Calculated properties

NiFe3O6 in Cmmm, orthorhombic was studied in r²SCAN+rVV10 (remark: not the ground state), where its ΔE_f equals -1.33 eV per atom.